Relaxed structures from a DFT study of Te at the Σ3 (111)[1-10] symmetric tilt grain boundary in fcc Cu

They can include metastable forms and reference structures, such as a clean host or a free molecule. Learned potentials proposed many of the starting structures, and made any amorphous part.

A periodic cell (143 Cu and 1 Te atoms), relaxed in r2SCAN with the first 12 atoms held:
144
Lattice="7.5851 -4.3793 0 7.5851 4.3793 0 0 0 24.7719" pbc="T T T"
Cu 5.057 -2.19 0
Cu 7.585 -2.19 0
Cu 10.113 -2.19 0
Cu 1.264 0 0
Cu 3.793 0 0
Cu 6.321 0 0
Cu 8.849 0 0
Cu 11.378 0 0
Cu 13.906 0 0
Cu 5.057 2.19 0
Cu 7.585 2.19 0
Cu 10.113 2.19 0
Cu 6.314 -2.915 2.058
Cu 8.844 -2.916 2.057
Cu 2.523 -0.727 2.056
Cu 5.05 -0.726 2.059
Cu 7.58 -0.727 2.059
Cu 10.109 -0.728 2.06
Cu 12.637 -0.727 2.06
Cu 3.789 1.464 2.058
Cu 6.317 1.462 2.06
Cu 8.844 1.46 2.058
Cu 11.371 1.463 2.059
Cu 7.58 3.652 2.057
Cu 7.573 -3.642 4.106
Cu 3.78 -1.453 4.111
Cu 6.308 -1.453 4.113
Cu 8.839 -1.455 4.112
Cu 11.37 -1.454 4.115
Cu 2.519 0.737 4.107
Cu 5.049 0.738 4.115
Cu 7.576 0.734 4.115
Cu 10.102 0.733 4.115
Cu 12.629 0.738 4.113
Cu 6.312 2.926 4.112
Cu 8.839 2.924 4.107
Cu 5.035 -2.177 6.17
Cu 7.567 -2.181 6.163
Cu 10.101 -2.182 6.164
Cu 1.248 0.009 6.153
Cu 3.777 0.011 6.163
Cu 6.306 0.009 6.173
Cu 8.834 0.001 6.171
Cu 11.363 0.009 6.173
Cu 13.89 0.012 6.163
Cu 5.049 2.202 6.171
Cu 7.572 2.197 6.164
Cu 10.096 2.197 6.163
Cu 6.283 -2.898 8.212
Cu 8.829 -2.905 8.208
Cu 2.51 -0.719 8.207
Cu 5.033 -0.712 8.231
Cu 7.561 -0.725 8.232
Cu 10.098 -0.726 8.232
Cu 12.626 -0.711 8.232
Cu 3.791 1.482 8.212
Cu 6.31 1.472 8.232
Cu 8.829 1.45 8.212
Cu 11.35 1.471 8.231
Cu 7.562 3.66 8.208
Cu 7.512 -3.607 10.216
Cu 2.552 0.772 10.215
Cu 8.825 2.878 10.215
Cu 3.774 -1.449 10.29
Cu 6.284 -1.438 10.294
Cu 8.825 -1.437 10.291
Cu 11.366 -1.438 10.295
Cu 7.561 0.729 10.295
Cu 10.091 0.728 10.294
Cu 5.047 0.75 10.294
Cu 12.605 0.752 10.294
Cu 6.289 2.93 10.291
Cu 5.023 -2.17 12.386
Cu 7.504 -2.1 12.386
Cu 10.139 -2.101 12.387
Te 1.238 0.015 12.385
Cu 3.857 0.022 12.387
Cu 6.294 0.015 12.387
Cu 8.823 0.008 12.386
Cu 11.352 0.016 12.387
Cu 13.788 0.025 12.386
Cu 7.521 2.123 12.387
Cu 10.127 2.124 12.387
Cu 5.037 2.208 12.386
Cu 3.776 -1.45 14.481
Cu 6.284 -1.438 14.479
Cu 8.824 -1.439 14.482
Cu 11.367 -1.438 14.478
Cu 7.561 0.729 14.478
Cu 10.091 0.728 14.478
Cu 5.047 0.751 14.478
Cu 12.605 0.751 14.479
Cu 6.291 2.931 14.482
Cu 7.515 -3.609 14.557
Cu 2.554 0.77 14.556
Cu 8.827 2.877 14.556
Cu 5.033 -0.712 16.541
Cu 7.561 -0.726 16.541
Cu 10.097 -0.726 16.54
Cu 12.627 -0.711 16.541
Cu 6.31 1.472 16.54
Cu 11.35 1.471 16.541
Cu 6.285 -2.898 16.561
Cu 8.831 -2.906 16.565
Cu 2.512 -0.72 16.563
Cu 8.829 1.449 16.56
Cu 3.791 1.483 16.56
Cu 7.564 3.659 16.565
Cu 5.034 -2.176 18.601
Cu 7.569 -2.182 18.61
Cu 10.101 -2.181 18.609
Cu 1.25 0.008 18.619
Cu 3.778 0.012 18.608
Cu 6.305 0.01 18.599
Cu 8.833 0.001 18.602
Cu 11.361 0.009 18.599
Cu 13.891 0.011 18.61
Cu 5.048 2.203 18.602
Cu 7.571 2.196 18.608
Cu 10.095 2.196 18.608
Cu 7.574 -3.643 20.666
Cu 3.78 -1.452 20.66
Cu 6.308 -1.452 20.658
Cu 8.839 -1.454 20.661
Cu 11.368 -1.452 20.658
Cu 2.519 0.738 20.666
Cu 5.048 0.739 20.658
Cu 7.574 0.734 20.658
Cu 10.101 0.733 20.658
Cu 12.629 0.738 20.658
Cu 6.311 2.926 20.661
Cu 8.838 2.924 20.666
Cu 6.313 -2.915 22.713
Cu 8.844 -2.916 22.715
Cu 2.522 -0.726 22.715
Cu 5.05 -0.724 22.713
Cu 7.579 -0.727 22.713
Cu 10.108 -0.727 22.713
Cu 12.636 -0.727 22.713
Cu 3.788 1.465 22.714
Cu 6.316 1.463 22.713
Cu 8.842 1.461 22.714
Cu 11.37 1.463 22.713
Cu 7.579 3.653 22.715

A periodic cell (143 Cu and 1 Te atoms), relaxed in r2SCAN with the first 12 atoms held:
144
Lattice="7.5851 -4.3793 0 7.5851 4.3793 0 0 0 24.7719" pbc="T T T"
Cu 5.057 -2.19 0
Cu 7.585 -2.19 0
Cu 10.113 -2.19 0
Cu 1.264 0 0
Cu 3.793 0 0
Cu 6.321 0 0
Cu 8.849 0 0
Cu 11.378 0 0
Cu 13.906 0 0
Cu 5.057 2.19 0
Cu 7.585 2.19 0
Cu 10.113 2.19 0
Cu 6.314 -2.915 2.06
Cu 8.843 -2.916 2.055
Cu 2.524 -0.729 2.055
Cu 5.05 -0.726 2.058
Cu 7.578 -0.726 2.06
Cu 10.109 -0.728 2.058
Cu 12.64 -0.727 2.061
Cu 3.789 1.463 2.055
Cu 6.318 1.464 2.061
Cu 8.846 1.46 2.061
Cu 11.372 1.46 2.061
Cu 7.582 3.652 2.058
Cu 7.573 -3.64 4.109
Cu 3.779 -1.455 4.11
Cu 8.835 -1.454 4.109
Cu 11.369 -1.454 4.11
Cu 6.303 -1.449 4.115
Cu 2.517 0.737 4.1
Cu 5.046 0.739 4.11
Cu 7.575 0.736 4.118
Cu 10.103 0.727 4.117
Cu 12.631 0.736 4.118
Cu 6.318 2.93 4.117
Cu 8.84 2.924 4.11
Cu 5.032 -2.181 6.177
Cu 7.549 -2.169 6.159
Cu 10.095 -2.176 6.154
Cu 1.244 0.009 6.154
Cu 3.776 0.009 6.152
Cu 6.301 0.016 6.177
Cu 8.827 0.004 6.178
Cu 11.365 0.003 6.178
Cu 13.892 0.018 6.178
Cu 5.058 2.21 6.158
Cu 7.577 2.199 6.178
Cu 10.096 2.178 6.158
Cu 6.288 -2.901 8.244
Cu 8.779 -2.879 8.162
Cu 2.507 -0.773 8.161
Cu 5.045 -0.723 8.232
Cu 7.553 -0.711 8.244
Cu 10.092 -0.707 8.233
Cu 12.632 -0.711 8.244
Cu 3.82 1.499 8.161
Cu 6.313 1.477 8.243
Cu 8.828 1.459 8.244
Cu 11.359 1.458 8.243
Cu 7.554 3.657 8.233
Cu 7.471 -3.633 10.329
Cu 3.814 -1.524 10.329
Cu 6.296 -1.446 10.329
Cu 8.778 -1.37 10.329
Cu 11.4 -1.37 10.329
Te 2.505 0.743 10.333
Cu 5.123 0.743 10.329
Cu 7.561 0.743 10.329
Cu 10.09 0.742 10.329
Cu 12.619 0.744 10.329
Cu 6.299 2.934 10.329
Cu 8.782 2.855 10.329
Cu 5.04 -2.182 12.419
Cu 7.548 -2.168 12.433
Cu 6.306 0.01 12.419
Cu 8.819 0.027 12.42
Cu 11.354 0.027 12.419
Cu 13.868 0.012 12.42
Cu 5.043 2.21 12.431
Cu 7.55 2.196 12.419
Cu 10.089 2.191 12.431
Cu 10.088 -2.12 12.499
Cu 1.191 -0.013 12.499
Cu 3.816 -0.014 12.499
Cu 7.556 -3.629 14.502
Cu 3.768 -1.461 14.501
Cu 6.29 -1.442 14.496
Cu 8.816 -1.445 14.502
Cu 11.37 -1.444 14.501
Cu 2.508 0.741 14.507
Cu 7.563 0.742 14.491
Cu 10.092 0.729 14.495
Cu 12.62 0.742 14.491
Cu 5.045 0.751 14.501
Cu 6.31 2.938 14.495
Cu 8.831 2.918 14.501
Cu 12.629 -0.719 16.55
Cu 6.307 1.472 16.55
Cu 8.833 1.466 16.549
Cu 11.36 1.466 16.55
Cu 6.303 -2.908 16.55
Cu 8.835 -2.911 16.556
Cu 2.512 -0.723 16.556
Cu 5.036 -0.718 16.551
Cu 7.566 -0.721 16.55
Cu 10.098 -0.726 16.552
Cu 3.778 1.47 16.556
Cu 7.574 3.66 16.552
Cu 5.042 -2.182 18.604
Cu 7.572 -2.182 18.607
Cu 10.101 -2.183 18.61
Cu 1.252 0.007 18.61
Cu 3.778 0.008 18.61
Cu 6.307 0.009 18.604
Cu 8.837 0.007 18.604
Cu 11.363 0.007 18.603
Cu 13.893 0.007 18.604
Cu 5.043 2.199 18.607
Cu 7.571 2.198 18.603
Cu 10.098 2.196 18.607
Cu 7.574 -3.644 20.661
Cu 3.781 -1.455 20.661
Cu 6.309 -1.453 20.661
Cu 8.839 -1.453 20.661
Cu 11.367 -1.452 20.661
Cu 2.517 0.736 20.664
Cu 5.046 0.737 20.661
Cu 7.575 0.738 20.658
Cu 10.102 0.736 20.661
Cu 12.63 0.735 20.658
Cu 6.31 2.926 20.661
Cu 8.837 2.925 20.661
Cu 6.314 -2.917 22.713
Cu 8.842 -2.915 22.713
Cu 2.522 -0.727 22.714
Cu 5.05 -0.726 22.714
Cu 7.58 -0.725 22.713
Cu 10.108 -0.726 22.714
Cu 12.636 -0.727 22.713
Cu 3.787 1.464 22.714
Cu 6.316 1.464 22.714
Cu 8.844 1.463 22.714
Cu 11.371 1.462 22.714
Cu 7.579 3.652 22.714

A slab (144 Cu and 1 Te atoms), relaxed in r2SCAN with the first 12 atoms held:
145
Lattice="7.5851 -4.3793 0 7.5851 4.3793 0 0 0 35.64" pbc="T T F"
Cu 5.057 -2.19 18.85
Cu 7.586 -2.19 18.85
Cu 10.114 -2.19 18.85
Cu 1.265 0 18.85
Cu 3.793 0 18.85
Cu 6.322 0 18.85
Cu 8.85 0 18.85
Cu 11.378 0 18.85
Cu 13.907 0 18.85
Cu 5.057 2.189 18.85
Cu 7.586 2.189 18.85
Cu 10.114 2.189 18.85
Cu 5.054 -2.187 6.481
Cu 7.583 -2.187 6.48
Cu 10.111 -2.187 6.481
Cu 1.262 0.002 6.481
Cu 3.79 0.003 6.481
Cu 6.319 0.002 6.481
Cu 8.847 0.002 6.482
Cu 11.375 0.003 6.482
Cu 13.904 0.003 6.482
Cu 5.054 2.192 6.482
Cu 7.583 2.192 6.482
Cu 10.111 2.192 6.482
Cu 7.582 -3.646 8.523
Cu 3.789 -1.457 8.523
Cu 6.318 -1.457 8.523
Cu 8.846 -1.457 8.523
Cu 11.374 -1.457 8.523
Cu 2.525 0.733 8.523
Cu 5.053 0.733 8.523
Cu 7.581 0.733 8.523
Cu 10.11 0.733 8.523
Cu 12.638 0.733 8.523
Cu 6.317 2.922 8.523
Cu 8.846 2.923 8.523
Cu 6.321 -2.919 10.582
Cu 8.849 -2.919 10.582
Cu 2.528 -0.729 10.582
Cu 5.057 -0.729 10.582
Cu 7.585 -0.729 10.582
Cu 10.113 -0.729 10.583
Cu 12.642 -0.729 10.582
Cu 3.793 1.461 10.582
Cu 6.321 1.461 10.583
Cu 8.849 1.461 10.582
Cu 11.377 1.461 10.583
Cu 7.585 3.65 10.583
Cu 5.057 -2.188 12.648
Cu 7.585 -2.189 12.648
Cu 10.113 -2.189 12.648
Cu 1.264 0.001 12.648
Cu 3.792 0.001 12.648
Cu 6.32 0 12.648
Cu 8.849 0.001 12.648
Cu 11.377 0.001 12.648
Cu 13.905 0.001 12.648
Cu 5.056 2.191 12.648
Cu 7.585 2.191 12.648
Cu 10.113 2.191 12.648
Cu 7.583 -3.648 14.714
Cu 3.79 -1.458 14.714
Cu 6.319 -1.458 14.716
Cu 8.848 -1.458 14.714
Cu 11.376 -1.458 14.715
Cu 2.526 0.732 14.714
Cu 5.055 0.732 14.714
Cu 7.583 0.732 14.714
Cu 10.111 0.732 14.714
Cu 12.64 0.731 14.715
Cu 6.319 2.921 14.714
Cu 8.847 2.921 14.715
Cu 6.319 -2.918 16.78
Cu 8.847 -2.918 16.778
Cu 2.526 -0.728 16.779
Cu 5.054 -0.728 16.778
Cu 7.583 -0.728 16.78
Cu 10.111 -0.728 16.78
Cu 12.64 -0.729 16.78
Cu 3.79 1.461 16.779
Cu 6.319 1.461 16.78
Cu 8.848 1.461 16.779
Cu 11.376 1.461 16.78
Cu 7.583 3.651 16.78
Cu 6.322 -2.92 20.92
Cu 8.85 -2.92 20.925
Cu 2.529 -0.73 20.919
Cu 5.058 -0.73 20.922
Cu 7.586 -0.73 20.92
Cu 10.115 -0.731 20.92
Cu 12.643 -0.73 20.924
Cu 3.793 1.46 20.919
Cu 6.322 1.46 20.916
Cu 8.851 1.46 20.924
Cu 11.379 1.459 20.916
Cu 7.587 3.649 20.92
Cu 7.585 -3.651 22.988
Cu 3.793 -1.461 22.983
Cu 6.321 -1.459 22.987
Cu 8.851 -1.458 22.988
Cu 11.38 -1.46 22.988
Cu 2.531 0.729 22.988
Cu 5.059 0.732 22.983
Cu 7.584 0.729 22.984
Cu 10.118 0.729 22.985
Cu 12.643 0.732 22.984
Cu 6.324 2.917 22.985
Cu 8.851 2.919 22.988
Cu 3.799 -0.003 25.05
Cu 8.851 0.006 25.05
Cu 5.058 -2.19 25.054
Cu 7.587 -2.19 25.051
Cu 10.114 -2.19 25.05
Cu 1.265 0.001 25.05
Cu 6.322 0.001 25.053
Cu 11.38 -0.001 25.053
Cu 13.903 -0.003 25.05
Cu 5.059 2.191 25.053
Cu 7.588 2.19 25.053
Cu 10.115 2.189 25.053
Cu 6.328 -2.925 27.115
Cu 8.849 -2.918 27.126
Cu 2.53 -0.719 27.114
Cu 5.068 -0.735 27.117
Cu 7.594 -0.731 27.114
Cu 10.103 -0.731 27.115
Cu 12.629 -0.735 27.119
Cu 3.785 1.454 27.114
Cu 6.32 1.461 27.099
Cu 8.849 1.475 27.118
Cu 11.377 1.461 27.099
Cu 7.582 3.661 27.116
Cu 3.815 -1.475 29.142
Cu 5.082 0.72 29.142
Cu 12.617 0.72 29.143
Cu 7.582 0.758 29.142
Cu 10.117 0.758 29.143
Cu 6.299 2.904 29.143
Cu 7.527 -3.682 29.191
Cu 6.322 -1.459 29.169
Cu 11.377 -1.46 29.17
Cu 8.849 -1.39 29.189
Cu 2.587 0.697 29.189
Cu 8.85 2.922 29.169
Te 8.852 -2.916 31.201

A slab (144 Cu and 1 Te atoms), relaxed in r2SCAN with the first 12 atoms held:
145
Lattice="7.5851 -4.3793 0 7.5851 4.3793 0 0 0 35.64" pbc="T T F"
Cu 5.057 -2.19 18.85
Cu 7.586 -2.19 18.85
Cu 10.114 -2.19 18.85
Cu 1.265 0 18.85
Cu 3.793 0 18.85
Cu 6.322 0 18.85
Cu 8.85 0 18.85
Cu 11.378 0 18.85
Cu 13.907 0 18.85
Cu 5.057 2.189 18.85
Cu 7.586 2.189 18.85
Cu 10.114 2.189 18.85
Cu 5.054 -2.187 6.481
Cu 7.583 -2.187 6.481
Cu 10.111 -2.187 6.482
Cu 1.262 0.002 6.48
Cu 3.79 0.002 6.481
Cu 6.318 0.002 6.482
Cu 8.846 0.003 6.482
Cu 11.375 0.003 6.482
Cu 13.904 0.002 6.481
Cu 5.054 2.192 6.482
Cu 7.582 2.192 6.482
Cu 10.111 2.192 6.481
Cu 7.582 -3.647 8.523
Cu 3.789 -1.457 8.523
Cu 6.318 -1.457 8.523
Cu 8.845 -1.457 8.523
Cu 11.373 -1.457 8.524
Cu 2.524 0.733 8.523
Cu 5.053 0.733 8.523
Cu 7.581 0.733 8.523
Cu 10.11 0.733 8.523
Cu 12.638 0.733 8.523
Cu 6.317 2.922 8.523
Cu 8.846 2.923 8.523
Cu 6.321 -2.919 10.582
Cu 8.849 -2.918 10.582
Cu 2.529 -0.729 10.582
Cu 5.057 -0.729 10.583
Cu 7.585 -0.729 10.583
Cu 10.113 -0.729 10.583
Cu 12.641 -0.729 10.583
Cu 3.792 1.461 10.582
Cu 6.321 1.461 10.583
Cu 8.849 1.461 10.582
Cu 11.377 1.46 10.582
Cu 7.584 3.65 10.582
Cu 5.056 -2.189 12.647
Cu 7.585 -2.189 12.649
Cu 10.113 -2.189 12.648
Cu 1.264 0.001 12.646
Cu 3.792 0.001 12.648
Cu 6.32 0.001 12.649
Cu 8.849 0.001 12.647
Cu 11.377 0.001 12.649
Cu 13.906 0.001 12.648
Cu 5.056 2.191 12.648
Cu 7.584 2.191 12.648
Cu 10.113 2.191 12.648
Cu 7.584 -3.648 14.714
Cu 3.791 -1.458 14.715
Cu 6.319 -1.458 14.715
Cu 8.847 -1.458 14.715
Cu 11.376 -1.458 14.715
Cu 2.526 0.731 14.714
Cu 5.055 0.732 14.715
Cu 7.583 0.732 14.715
Cu 10.111 0.731 14.715
Cu 12.639 0.731 14.715
Cu 6.319 2.921 14.715
Cu 8.847 2.921 14.714
Cu 6.319 -2.918 16.779
Cu 8.847 -2.918 16.779
Cu 2.526 -0.728 16.779
Cu 5.055 -0.728 16.779
Cu 7.583 -0.729 16.78
Cu 10.112 -0.729 16.78
Cu 12.64 -0.728 16.78
Cu 3.79 1.461 16.779
Cu 6.319 1.461 16.78
Cu 8.847 1.461 16.779
Cu 11.375 1.461 16.779
Cu 7.583 3.651 16.779
Cu 6.321 -2.919 20.921
Cu 8.851 -2.919 20.92
Cu 2.53 -0.731 20.92
Cu 5.058 -0.73 20.919
Cu 7.586 -0.73 20.92
Cu 10.115 -0.731 20.92
Cu 12.643 -0.73 20.92
Cu 3.795 1.46 20.923
Cu 6.323 1.46 20.92
Cu 8.851 1.458 20.923
Cu 11.378 1.459 20.919
Cu 7.586 3.648 20.92
Cu 7.584 -3.649 22.981
Cu 3.795 -1.461 22.985
Cu 6.321 -1.457 22.988
Cu 8.851 -1.459 22.986
Cu 11.38 -1.457 22.989
Cu 2.531 0.731 22.982
Cu 5.061 0.728 22.989
Cu 7.584 0.726 22.989
Cu 10.117 0.727 22.989
Cu 12.64 0.729 22.988
Cu 6.321 2.918 22.985
Cu 8.85 2.917 22.981
Cu 7.587 -2.19 25.046
Cu 10.115 -2.19 25.045
Cu 1.265 0 25.036
Cu 3.794 0 25.046
Cu 13.907 -0.001 25.046
Cu 7.587 2.189 25.045
Cu 10.114 2.189 25.046
Cu 5.058 -2.19 25.057
Cu 6.322 -0.001 25.071
Cu 8.851 0 25.057
Cu 11.379 -0.001 25.071
Cu 5.058 2.188 25.057
Cu 6.326 -2.922 27.114
Cu 8.849 -2.93 27.11
Cu 2.517 -0.723 27.11
Cu 5.04 -0.724 27.115
Cu 7.588 -0.746 27.116
Cu 10.11 -0.745 27.116
Cu 12.657 -0.724 27.116
Cu 3.786 1.458 27.116
Cu 6.332 1.471 27.116
Cu 8.848 1.467 27.116
Cu 11.364 1.472 27.115
Cu 7.595 3.655 27.11
Cu 6.297 -1.441 29.147
Cu 11.402 -1.442 29.148
Cu 5.085 0.741 29.148
Cu 7.582 0.7 29.148
Cu 10.118 0.7 29.148
Cu 12.614 0.742 29.147
Cu 7.516 -3.609 29.178
Cu 3.79 -1.458 29.167
Cu 8.85 -1.463 29.168
Cu 2.597 0.769 29.18
Cu 8.85 2.841 29.179
Cu 6.324 2.921 29.169
Te 1.261 0.001 31.179

A slab (143 Cu and 1 Te atoms), relaxed in r2SCAN with the first 12 atoms held:
144
Lattice="7.5851 -4.3793 0 7.5851 4.3793 0 0 0 35.64" pbc="T T F"
Cu 5.057 -2.19 18.85
Cu 7.586 -2.19 18.85
Cu 10.114 -2.19 18.85
Cu 1.265 0 18.85
Cu 3.793 0 18.85
Cu 6.322 0 18.85
Cu 8.85 0 18.85
Cu 11.378 0 18.85
Cu 13.907 0 18.85
Cu 5.057 2.189 18.85
Cu 7.586 2.189 18.85
Cu 10.114 2.189 18.85
Te 1.262 0.001 5.405
Cu 5.053 -2.188 6.504
Cu 7.584 -2.192 6.47
Cu 10.112 -2.192 6.469
Cu 3.788 0.004 6.469
Cu 6.32 0.001 6.486
Cu 8.848 -0.001 6.504
Cu 11.376 0.001 6.486
Cu 13.908 0.002 6.47
Cu 5.057 2.192 6.504
Cu 7.587 2.192 6.469
Cu 10.108 2.192 6.469
Cu 7.597 -3.656 8.533
Cu 3.792 -1.459 8.533
Cu 6.336 -1.468 8.518
Cu 8.848 -1.458 8.532
Cu 11.36 -1.467 8.518
Cu 2.514 0.724 8.531
Cu 5.039 0.72 8.518
Cu 7.582 0.749 8.518
Cu 12.657 0.721 8.518
Cu 10.114 0.75 8.518
Cu 6.319 2.92 8.532
Cu 8.848 2.935 8.531
Cu 6.32 -2.919 10.582
Cu 8.85 -2.918 10.584
Cu 2.531 -0.731 10.584
Cu 5.068 -0.734 10.581
Cu 7.585 -0.719 10.582
Cu 10.115 -0.721 10.582
Cu 12.633 -0.735 10.582
Cu 3.795 1.46 10.585
Cu 6.314 1.454 10.582
Cu 8.851 1.458 10.584
Cu 11.387 1.452 10.581
Cu 7.584 3.648 10.584
Cu 5.056 -2.189 12.649
Cu 7.583 -2.187 12.643
Cu 10.112 -2.188 12.642
Cu 1.263 0.001 12.65
Cu 3.792 0 12.644
Cu 8.848 0.002 12.649
Cu 13.903 0.001 12.643
Cu 5.054 2.191 12.649
Cu 7.582 2.19 12.642
Cu 10.114 2.19 12.644
Cu 6.319 0 12.658
Cu 11.376 0.002 12.658
Cu 7.583 -3.648 14.712
Cu 3.791 -1.459 14.715
Cu 6.32 -1.46 14.716
Cu 8.848 -1.46 14.713
Cu 11.376 -1.462 14.716
Cu 2.529 0.731 14.713
Cu 5.054 0.733 14.716
Cu 7.586 0.732 14.715
Cu 10.11 0.731 14.716
Cu 12.641 0.731 14.716
Cu 6.32 2.921 14.713
Cu 8.848 2.919 14.713
Cu 6.319 -2.918 16.781
Cu 8.847 -2.919 16.777
Cu 2.525 -0.728 16.778
Cu 5.055 -0.729 16.778
Cu 7.584 -0.729 16.778
Cu 10.111 -0.729 16.779
Cu 12.64 -0.729 16.779
Cu 3.791 1.461 16.782
Cu 6.319 1.461 16.779
Cu 8.847 1.461 16.782
Cu 11.376 1.461 16.778
Cu 7.584 3.651 16.778
Cu 6.322 -2.92 20.919
Cu 8.851 -2.92 20.92
Cu 2.53 -0.73 20.92
Cu 5.058 -0.73 20.921
Cu 7.587 -0.73 20.921
Cu 10.114 -0.73 20.921
Cu 12.643 -0.731 20.921
Cu 3.794 1.46 20.92
Cu 6.322 1.46 20.921
Cu 8.85 1.459 20.92
Cu 11.379 1.459 20.921
Cu 7.586 3.649 20.92
Cu 7.587 -3.65 22.985
Cu 3.794 -1.46 22.986
Cu 6.323 -1.461 22.986
Cu 8.851 -1.461 22.986
Cu 11.38 -1.461 22.986
Cu 2.53 0.729 22.985
Cu 5.059 0.729 22.986
Cu 7.587 0.729 22.986
Cu 10.115 0.729 22.986
Cu 12.644 0.729 22.986
Cu 6.323 2.919 22.986
Cu 8.851 2.919 22.985
Cu 5.057 -2.189 25.052
Cu 7.586 -2.19 25.052
Cu 10.114 -2.19 25.051
Cu 1.265 0 25.05
Cu 3.793 0 25.051
Cu 6.322 0 25.051
Cu 8.85 0 25.052
Cu 11.378 0 25.051
Cu 13.907 0 25.052
Cu 5.058 2.19 25.052
Cu 7.586 2.19 25.051
Cu 10.114 2.19 25.051
Cu 6.32 -2.918 27.111
Cu 8.848 -2.919 27.111
Cu 2.527 -0.729 27.111
Cu 5.055 -0.728 27.111
Cu 7.584 -0.729 27.111
Cu 10.112 -0.729 27.111
Cu 12.641 -0.728 27.111
Cu 3.792 1.461 27.111
Cu 6.32 1.461 27.111
Cu 8.848 1.461 27.111
Cu 11.376 1.461 27.111
Cu 7.584 3.651 27.111
Cu 7.586 -3.649 29.154
Cu 3.793 -1.46 29.153
Cu 6.322 -1.46 29.153
Cu 8.85 -1.46 29.153
Cu 11.379 -1.46 29.152
Cu 2.53 0.73 29.153
Cu 5.058 0.73 29.153
Cu 7.586 0.73 29.152
Cu 10.115 0.73 29.153
Cu 12.643 0.73 29.153
Cu 6.322 2.92 29.153
Cu 8.85 2.919 29.153
